With HISS, we obtain for an O vacancy near the a-HfO2/monolayer-WSe2 interface (within a-HfO2, 3.2 Å beyond interface 1, first shell of 3 Hf) (remark: one site in one model; one charge is only metastable; the defect moves or rebonds away from this site; the same calculation in HSE06 missed its lab check) a trap level Et(+1/0) measured from EV of the WSe2 monolayer of 1.86 eV.